Simulation summary

We ran r2SCAN meta-GGA on rhombohedral La$_2$FeCoO$_6$ in R$\bar{3}$, rhombohedral (uniaxially strained by -0.75% along [0001]) and found that its magnetic moment is 0.50 μB/atom.
We ran HSE06 hybrid DFT on monoclinic TaAs$_2$ in C2/m, monoclinic (+2.25% [010]/[001] shear strain) and found that its calculated band gap is 0.00 eV.
When cubic Ba$_6$ZrO$_8$ in Fm$\bar{3}$m, cubic is calculated with r2SCANh, the calculated minimum direct energy gap is 3.741 eV.
When trigonal Co$_6$IrGe$_4$ in P3m1, trigonal is calculated with vdW-DF2, the magnetic moment is 0.36 μB/atom.